Q: What does r2SCAN on HSE06 geometries give for a defect pair of C at the Si position and N at the O position (CSi–NO) in quartz (SiO2) (P3221) (charge 0, spin 1/2, about C1 symmetry, nucleus: O with 1 C at 1.39 Å and 1 Si at 1.64 Å, 2.26 Å from the atom with the most spin) (remark: in a test radical the isotropic part was over 25% off the all-electron value)?
A: The isotropic ¹⁷O hyperfine coupling a is -32.7 MHz and the axial ¹⁷O hyperfine coupling b (A∥ = a + 2b) is -11.1 MHz.

Q: What does rev-vdW-DF2 give for Ru(tmm) adsorbed on Ru(0001) precovered with 11.8 O per nm² (1.02 nm² cell, tmm: trimethylenemethane)?
A: The net Bader charge on the adsorbate is 0.63 e, the work function change on adsorption is -1.28 eV and the highest harmonic wavenumber of the adsorbate is 3139 cm-1.

Task: estimate the DFT (r2SCAN) result for Si segregated at the Σ3 (112)[1-10] symmetric tilt grain boundary in fcc Rh (1 solute atom per 0.71 nm²) (remark: not checked against measurements).
Answer: free-surface segregation energy from a substitutional site in bulk Rh (negative if bound) (solute left where the cleavage finds it) -0.75 eV

Q: What does DFT (LDA) give for wurtzite Al0.75Sc0.25N doped with 8.33% La on the cation sites ((0001) film, εxx = εyy = -3%, single SQS cell (Al32Sc12La4N48), single ferroelectric domain) (remark: not checked against measurements)?
A: The elastic constant C11 is 283 GPa, the elastic constant C12 is 168 GPa, the elastic constant C13 is 126 GPa, the elastic constant C33 is 263 GPa and the elastic constant C44 is 61 GPa.

Task: estimate the BEEF-vdW on rescaled rev-vdW-DF2 geometries result for the N_Ti defect 1.3 Å beneath the Al-terminated (110) surface of Al3Ti (nitrogen relaxes away from the ideal site) (remark: the same calculation in rev-vdW-DF2 missed its lab check on pure metals; metastable, as a structure with a displaced host atom lies lower).
Answer: substitution energy (N taken from gaseous NH3 minus 3/2 H2, Ti returned to solid Ti) 2.46 eV and segregation energy (from the like site 4.0 Å deep, negative if this site is favored) 0.00 eV

Q: What does hybrid DFT (HSE06) give for wurtzite Al0.67Sc0.33N doped with 16.7% B on the cation sites (zero stress, single Al24Sc16B8N48 SQS, monodomain state) (remark: the same calculation in r2SCAN+rVV10 missed its lab check)?
A: The piezoelectric constant d33 is 21.1 pm/V, the piezoelectric constant d31 is -7.4 pm/V, the piezoelectric constant d15 is -1.9 pm/V and the piezoelectric constant d33,f of a clamped film (along c) is 12.14 pm/V.

Q: What does HSE06 on r2SCAN geometries give for a Zn atom (bonded to 4 O at 1.93 to 2.12 Å) in amorphous 3:1:2 indium-gallium-zinc oxide (pristine, quenched model 5) (remark: such values missed their lab check; a learned potential made the glass)?
A: The quadrupole coupling C_Q of ⁶⁷Zn is -22.9 MHz.

Task: estimate the transition-state theory on rev-vdW-DF2//r2SCAN+rVV10 result for bis(acetylacetonato)dioxomolybdenum adsorbed on a full inhibitor layer of acetylacetone (enol) (bound by Hacac + NH2* → C5H7O2* + NH3; 3.4 per nm²) on a-Si3N4 with 4.3 NH2/nm² and 4.3 NH/nm² (cell footprint 1.16 nm², gas pressure set to 10 Pa) (remark: not checked against measurements; crowded by its periodic images; one patch of a glass that a learned potential made; the slab has a lower form; with estimated vibrations).
Answer: log10 of the equilibrium fractional coverage by the intact molecule, ignoring reactions (250 °C) -6.3

Task: estimate the LDA on r2SCAN+rVV10 geometries result for a substrate-free ZrO2 film with a thickness of 6 cation layers, cut parallel to the (001) plane of the polar Pca21 crystal (polar axis along c, 1×2 supercell (53 Å²) with 2 OH⁻ adsorbed on the positive surface and 2 H⁺ on the negative surface, 1 Sr substituting for Zr and 1 oxygen vacancy, dopants in the outermost cation layer of the negative polar surface) (remark: not checked against measurements).
Answer: solution energy (taking up rock-salt SrO and giving off monoclinic ZrO2) -1.553 eV per Sr

Q: What does r2SCAN+rVV10 give for NH2 adsorbed on fluorinated monoclinic HfO2(001), with 7.6 bridging F per nm² (coverage 0.95 per nm², intact) (remark: one of several forms of this termination; the surface is metastable, as it has a lower form)?
A: The shortest bond from adsorbate N to surface Hf is 2.31 Å, the shortest hydrogen bond (N-H···O, from the adsorbate's H to the acceptor) is 2.13 Å and the largest change in N-H bond length on adsorption is -0.007 Å.

Q: What does rev-vdW-DF2 give for the reaction NH2* + O* → NH* + OH* on Si-terminated PtSi(011) (axes b < a < c) (remark: not checked against measurements; the surface itself rearranges)?
A: The reaction energy (each species adsorbed separately) is 0.33 eV.

Task: estimate the transition-state theory on rev-vdW-DF2//r2SCAN+rVV10 result for triethylaluminium adsorbed on a full inhibitor layer of aniline (bound by aniline → C6H6N* + ½ H2; 2.0 per nm²), less one molecule per cell, on W (110), bare (cell footprint 1.48 nm², gas pressure set to 10 Pa) (remark: not checked against measurements; with estimated vibrations).
Answer: log10 of the equilibrium fractional coverage by the intact molecule, ignoring reactions (250 °C) 0.0

Q: What does PBEsol on HSE06 geometries give for an O vacancy (charge +2; 3.0 Å into the amorphous SiO2 from the interface; nearest its centre are O at 2.5 Å, O at 2.6 Å and Si at 2.7 Å) in a stack of amorphous InGaZnO4 with an amorphous SiO2 overlayer (remark: atoms' shifts narrowly missed their lab check; one small model of the interface; includes a wider rearrangement of the stack; atoms move off their sites)?
A: The initial-state O 1s binding-energy shift caused by the defect (one atom 2.5 Å from the defect's centre) is 0.49 eV, the initial-state O 1s binding-energy shift caused by the defect (one atom 2.6 Å from the defect's centre) is 0.65 eV, the initial-state Si 2p binding-energy shift caused by the defect (one atom 2.7 Å from the defect's centre) is 0.27 eV, the initial-state O 1s binding-energy shift caused by the defect (one atom 2.8 Å from the defect's centre) is 0.67 eV, the initial-state O 1s binding-energy shift caused by the defect (one atom 2.9 Å from the defect's centre, the lower in value of 2 sorts there) is 1.09 eV and the initial-state O 1s binding-energy shift caused by the defect (one atom 2.9 Å from the defect's centre, the higher in value of 2 sorts there) is 1.34 eV.

Task: estimate the DFT (r2SCAN) result for an O atom (bonded to 2 In and 1 Ga; 3.01 Å from the defect) at interstitial H (charge +1; as a hydroxyl; nearest metals Zn at 2.6 Å, Ga at 2.7 Å, In at 2.7 Å, Zn at 2.7 Å and Zn at 2.8 Å) in a-InGaZnO4 model prepared by cooling at 270 K/ps (remark: such values missed their lab check; a learned potential made the glass).
Answer: quadrupole coupling C_Q of ¹⁷O 5.67 MHz and field-gradient asymmetry η 0.21

Q: What does HSE06 on r2SCAN+rVV10 geometries give for tetragonal (P42/nmc) Hf0.5Zr0.5O2 with S on 3.12% of the anion sites (zero pressure, one Hf16Zr16O62S2 SQS) (remark: not checked against measurements; the tetragonal cell is distorted, and is tetragonal only on average)?
A: The highest filled level relative to the polar Pca21 phase's (aligned at the anions) is -0.25 eV and the lowest empty level relative to the polar Pca21 phase's (aligned at the anions) is 0.04 eV.

Q: What does DFT (LDA) give for perovskite SrTiO3:Zr (1 Zr_Ti per 4 f.u.) (strained (001) film lattice-matched in plane to SrMoO3, P1 space group, indexed on the pseudocubic cell with a ≤ b) (remark: not checked against measurements; for one orientation of the dopants; omits the quantum motion that keeps real SrTiO3 non-polar; includes local shifts around the defects)?
A: The mean polar displacement of Ti along a is 0.060 Å, the mean polar displacement of Ti along b is 0.057 Å and the mean polar displacement of Ti along c is 0.072 Å.

Task: estimate the harmonic transition-state theory on r2SCAN+rVV10//rev-vdW-DF2 result for *CH2CH2CCCHCHC → *CHCH2CCCHCHC + *H over Ir(211) (remark: the same calculation in rev-vdW-DF2 missed its lab check on barriers).
Answer: log10 of the forward rate constant in s⁻¹ (200 °C) 11.0, log10 of the forward rate constant in s⁻¹ (300 °C) 11.4, log10 of the forward rate constant in s⁻¹ (400 °C) 11.7 and log10 of the backward rate constant in s⁻¹ (300 °C, per site at unit coverages) 6.8

Task: estimate the LAK + Landauer transport result for Mg at the Σ5 (001) twist grain boundary in bcc Mo (substituting for Mo, 2.01 solute atoms per nm²) (remark: the same calculation in r2SCAN missed its lab check on pure metals' clean boundaries; may not be converged).
Answer: specific resistance added to the clean boundary's 0.010 fΩ m², specific resistance 1.20 fΩ m², mean electron reflection probability 58.8 % and Landauer conductance per area 0.4920 ×10¹⁵ S/m²

Task: estimate the ωB97M-V//ωB97X-D3(BJ) result for the gas-phase dissociation Al(OMe) → Al + OCH3 (remark: not checked against measurements).
Answer: bond dissociation energy at 0 K 5.07 eV

Q: What does transition-state theory on HSE06-D3(BJ)//r2SCAN+rVV10 give for the reaction NH3(g) → NH2* + H* (dissociative adsorption; NH2 goes to the Ga adatom and H to the N rest atom) at an adatom and the nearest rest atom (bare Ga and bare N) on Ga-adatom-stabilized clean GaN(000-1)-(2×2) surface (1.05 nm² surface cell) (remark: r2SCAN+rVV10 missed its lab check on barriers)?
A: The log10 of the rate constant of crossing the barrier in s⁻¹ (from the adsorbed state, 700 °C) is 11.6, the log10 of the rate constant of crossing the barrier in s⁻¹ (from the adsorbed state, 900 °C) is 11.7 and the log10 of the rate constant of crossing the barrier in s⁻¹ (from the adsorbed state, 1100 °C) is 11.8.

Task: estimate the r2SCAN+rVV10 result for a free-standing (100) film of 4 cation layers cut from body-centred tetragonal (P42/mnm) ZnO (bare slab, Miller indices for a 5.5 × 5.5 × 3.3 Å cell) (remark: not checked against measurements).
Answer: surface energy (mean of both faces) 0.92 J/m2, energy relative to the bulk wurtzite (P63mc) phase 333.2 meV per cation, energy of the crystal that it was cut from relative to the bulk wurtzite (P63mc) phase 76.7 meV per cation and magnitude of the difference between its faces' vacuum levels 0.01 eV

Q: What does r2SCAN+rVV10 give for a gain peak (mostly the rock of CH3 bonded to N; the higher in wavenumber of 2 such) in the infrared difference spectrum (after less before, reacting groups only, field normal to the surface, 20 cm-1 line width) of the step SiMe3(NMe2) → SiMe3* + NMe2* on bare α-Al2O3(0001) slab (cell area 1.4 nm²) (remark: such values missed their lab check in r2SCAN+rVV10; the product may have lower forms)?
A: The harmonic wavenumber is 1274 cm-1.

Task: estimate the rev-vdW-DF2 result for HBr adsorbed on Si-terminated Mo3Si(110) (remark: some starts fell apart, so it may be short-lived).
Answer: zero-point energy change on adsorption 0.03 eV, net Bader charge on the adsorbate 0.00 e, work function change on adsorption (one adsorbate per 1.35 nm²) -0.30 eV and highest harmonic wavenumber of the adsorbate 2293 cm-1

Task: estimate the RPBE on r2SCAN geometries result for Ge at the Si position (GeSi) in MoSi2 (I4/mmm) (Δμi ≤ 0 and vacancy E_f ≥ 0 as the only bounds on the rich limits, no limits from other compounds) (remark: not checked against measurements; may not be converged with the cell's size).
Answer: solution energy (Mo-rich, Ge from bulk Ge) 0.01 eV and solution energy (Si-rich, Ge from bulk Ge) 0.70 eV